Simulation summary

crystal; space group; system; theory; remark; result
BaMgPt2Al; I-4m2; -; r2SCAN+SOC; doubtful: it includes the strain energy of another functional's geometry; energy of formation -0.9 eV/atom
Mn3Si; P4/mmm; Ge substituting for Si, 1 in 8; PBEsol; -; substitution energy 1.1 eV
Fe2Pt2Ni3; I4/mmm; -; PET-OMat-S (machine-learned potential); -; "elastic constant C44 58.18 GPa; Poisson's ratio (Hill average) 0.349; longitudinal speed of sound in a polycrystal 4.496 km/s; transverse speed of sound in a polycrystal 2.166 km/s; elastic Debye temperature 311.4 K"
Hf5TaC2; P3m1; neutral V_C (next to 6 Hf), 32 atoms per supercell, pure elements as reference; r2SCAN+D3(BJ)-ATM; -; defect formation energy 2.6 eV